Zr2TiO (C2/c) | DFT-PBEsol | formation energy: -1.44 eV/atom
ScRh2NiB (P4/mmm), -3% biaxial strain in the (110) plane | DFT-PBEsol (remark: without LO-TO splitting) | highest zone-center phonon frequency: 742 cm-1